Compound & Space group & System & Theory & Result \\
\hline
marcasite lithium superoxide & Pnnm & (001) slab, thickness t = 5.3 Å & PET-OMat-S (machine-learned potential) & surface energy γ 0.3 J/m^2 \\
Sn$_{2}$ZrPtS$_{4}$Se$_{4}$ & - & neutral vacancy on the tin sublattice in a sheet, pure-element reservoirs, 36-atom supercell & PBEsol & defect formation enthalpy ΔH$_{f}$ 3.0 eV \\